- PtPdV6Si3Ge (space group No. 6): MS-PBEl (remark: doubtful: it includes the strain energy of another functional's geometry) energy of mixing from PtPdV6Si4 and PtPdV6Ge4 in the Pm structure 4.481 meV/atom
- Ba2Bi2O2Te3 (space group No. 12), (010)-oriented surface, t_film = 8.7 Å: PBEsol surface energy 0.49 J/m2
- MnGeSe4 (space group P2/m): rVV10 volume 22.7 Å³/atom
- TaPd3 (space group No. 59): PBEsol density of states within about 0.2 eV of the Fermi level 0.521 states/eV per atom
- U3Sb4 (space group No. 220), Zr_U defect, 1 of 12 replaced: PBEsol lattice constant a 8.926 Å, mean distance from the doped site to its 8 nearest neighbours 3.039 Å, change in volume per atom -0.822 %
- NaLuRuH6 (space group No. 216), Hf_Lu defect, 1 of 4 replaced: r2SCAN (remark: doubtful: the moment doesn't fit the electron count, so bands are partly filled on this k-mesh) net spin moment of the cell 0.555 μB, largest spin moment on one atom 0.082 μB
- Ti2Co3Pt3 (space group No. 166): r2SCAN (remark: doubtful) magnetic moment 0.34 μB/atom
- Ti2CF2 (space group P-3m1): LDA density of states within about 0.4 eV of the Fermi level 0.328 states/eV per atom
- ordered Hg0.2Zn0.8S0.6Te0.4 (space group No. 8), (010)-oriented surface, t_film = 8.1 Å: HSE06 electron affinity 3.52 eV
- ZnPbAsSb (space group No. 24): r2SCAN volume 29.8 Å³/atom
- ZrO2 (space group No. 12), neutral Va_Zr defect (site 1 of 2), 36-atom supercell: HSE06 mean outward shift of the defect site's first shell of neighbours 0.043 Å, largest shift of a host atom 0.589 Å
- SrLaAuGe (space group F-43m), (110) surface, 7.9 Å film: HISS+SOC density of states within about 0.2 eV of the Fermi level 0.173 states/eV per atom
- B1 InAs, W_In defect, 1 of 16 replaced: r2SCAN lattice constant a 5.682 Å, mean distance from the doped site to its 6 nearest neighbours 2.590 Å, change in volume per atom -0.126 %
- Co6PdPtNi (space group No. 8): r2SCAN magnetic moment 1.40 μB/atom
- V2WMo2 (space group R-3m), (10-11) surface, 7.2 Å film: r2SCAN work function 3.62 eV
- LaYO4 (space group No. 8), (010)-oriented surface, t_film = 7.9 Å: HSE06 computed smallest direct gap 3.962 eV
- MnGa2S4 (space group No. 160), sheet, 2 monolayers: rev-vdW-DF2 cleavage energy 0.40 J/m2
- CsBr3 (space group No. 166), (11-20)-oriented surface, t_film = 9.6 Å: r2SCAN+D3(BJ)-ATM+SOC (remark: doubtful: it includes the strain energy of another functional's geometry) surface energy 0.14 J/m2
- BaAgSbSe3 (space group No. 11), (110)-oriented surface, t_film = 11.3 Å: optB86b-vdW electron affinity 3.29 eV
- ordered LiBa0.5Ca0.5P (space group No. 164), (11-20)-oriented surface, t_film = 8.8 Å: PBEsol ionization potential 3.18 eV
- CoPtNiAl (space group No. 160): PBEsol+DMFT largest lasting moment of a d shell in the paramagnet 0.547 μB, largest instantaneous moment of a d shell 1.487 μB, mass enhancement of the quasiparticles 1.914
- GaP (space group No. 136), (001)-oriented surface, t_film = 7.7 Å: HSE12 computed smallest direct gap 2.648 eV [experiment: bulk GaP (zincblende, F-43m): smallest direct gap = 2.78 eV (300 K, at zone centre)]
- LaNi2In (space group No. 51): HISS density of states within about 0.4 eV of the Fermi level 0.380 states/eV per atom
- MnPt4PdAs (space group No. 123), Mo_Mn defect, 1 of 4 replaced: r2SCAN substitution energy 1.17 eV